First-principles data

At the r²SCAN+rVV10 level, the reaction SiMe2(nOct)(NMe2) → C12H28NSi* + H* (by C-H scission, on the surface's metal atoms; SiMe2(nOct)(NMe2) = (dimethylamino)dimethyl(octyl)silane) on bare TiN(100) (1.78 nm² cell) (remark: this method missed its lab check on barriers; crowded by its periodic images) shows a surface reaction barrier starting from the adsorbed state of 1.82 eV and a ΔE$_{TS}$ (vs. separated reactants) of -0.07 eV.

At the rev-vdW-DF2//r²SCAN+rVV10 level, the reaction O-H* + MoF6 → O-MoF5* + HF (with that O pulled off the surface) on hydroxylated monoclinic HfO2(-111), with 2.3 terminal OH and 2.3 bridging OH per nm² (1.31 nm² cell) (remark: r2SCAN+rVV10 missed its lab check on barriers; a lower path may exist; includes a rearrangement of the surface; the adsorbed and transition states count from slightly different forms of the surface; the adsorbed molecule has a nearly broken bond) shows a surface reaction barrier starting from the adsorbed state of 0.65 eV.

At the rev-vdW-DF2//r²SCAN+rVV10 level, the reaction HfCp(NMe2)3 → Hf(C5H5)(NMe2)2* + NMe2* (opening one of the surface's Si-O bonds; HfCp(NMe2)3 = (cyclopentadienyl)tris(dimethylamido)hafnium) on (101)-oriented α-cristobalite SiO$_{2}$ with surface Si–H species at an areal density of 4.9 nm⁻² (A = 1.63 nm² per cell) (remark: r2SCAN+rVV10 missed its lab check on barriers; a lower path may exist) shows a surface reaction barrier starting from the adsorbed state of 2.81 eV and a ΔE$_{TS}$ (vs. separated reactants) of 2.25 eV.